First-principles data

formula; symmetry; case; functional; remark; result
zinc selenide; -; Se-site Cl paired with Se-site Cl (ClSe–ClSe); r2SCAN; the host may rearrange around Cl_Se–Cl_Se(0); metastable (+1/0) donor level above the valence band 1.30 eV
monoclinic hafnium oxide; P2₁/c, #14; O-site S paired with Hf-site Si (SO–SiHf); r2SCAN; a level of S_O–Si_Hf may be missing; "metastable (+6/+5) transition level above the valence band 0.29 eV; metastable (+3/+2) triple donor level above the valence band 0.39 eV; metastable (+2/+1) double donor level above the valence band 1.84 eV; metastable (+1/0) donor level above the valence band 0.74 eV; metastable (0/-1) acceptor level above the valence band 4.56 eV"